r²SCAN+U+rVV10 run on Cu3(SeO3)2Cl2 [#12] finished: maximum spin moment within an atomic sphere = 0.69 μ_B
r²SCAN+U run on Sr2UO4 [#55] finished: maximum spin moment within an atomic sphere = 1.62 μ_B, stabilization energy of the best altermagnetic state over the best competing magnetic state = -0.9 meV per magnetic atom
r²SCAN+U run on Sr2VO4 [#14] finished: maximum spin moment within an atomic sphere = 0.69 μ_B, stabilization energy of the best altermagnetic state over the best competing magnetic state = -1.0 meV per magnetic atom
r²SCAN run on GdIr4B4 [#86] finished: maximum spin moment within an atomic sphere = 7.01 μ_B
r²SCAN run on ScZr2In [#139] finished: maximum spin moment within an atomic sphere = 0.26 μ_B
r²SCAN run on Mn2CuAl3 [#65] finished: maximum spin moment within an atomic sphere = 3.09 μ_B
r²SCAN+U run on LiCrSnCl6 [P-31c] finished: maximum spin moment within an atomic sphere = 2.76 μ_B
r²SCAN+U run on cubic Cr3B7O13Cl boracite finished: maximum spin moment within an atomic sphere = 3.16 μ_B, mean spin splitting ⟨ΔEs⟩ of the filled bands (topmost 1 eV) = 0.001 eV, average spin splitting in the lowest 1 eV of unoccupied states = 0.00 eV, stabilization energy of the best altermagnetic state over the best competing magnetic state = 3.2 meV per magnetic atom
r²SCAN run on Ce3Ru4Al12 [#194] finished: maximum spin moment within an atomic sphere = 0.63 μ_B, stabilization energy of the best altermagnetic state over the best competing magnetic state = -16 meV per magnetic atom
r²SCAN+U run on Na2Cu2Si4O11·2H2O [P-1] finished: maximum spin moment within an atomic sphere = 0.74 μ_B
r²SCAN+U run on MgMnO2 [#166] finished: maximum spin moment within an atomic sphere = 4.24 μ_B
r²SCAN+U run on ZnCoTi(PO4)3 [#161] finished: maximum spin moment within an atomic sphere = 3.06 μ_B, mean spin splitting ⟨ΔEs⟩ of the filled bands (topmost 1 eV) = 0.009 eV, average spin splitting in the lowest 1 eV of unoccupied states = 0.003 eV, stabilization energy of the best altermagnetic state over the best competing magnetic state = 9.0 meV per magnetic atom